Simulation summary

Ag2MgSnSe4 in I-42m, #121
functional: r2SCAN+rVV10
vibrational free energy (50 K): 23 meV/atom
vibrational free energy (100 K): 16 meV/atom
vibrational free energy (200 K): -12 meV/atom
vibrational free energy (298 K): -51 meV/atom
vibrational free energy (600 K): -214 meV/atom
vibrational free energy (1000 K): -489 meV/atom

WMoS4 in P-6m2, #187
functional: r2SCAN+rVV10 and r2SCAN
largest shear thickness coupling k2: 0.1 %
largest clamped film e31f: 0.11 C/m²
largest harvesting figure: 0.1 GPa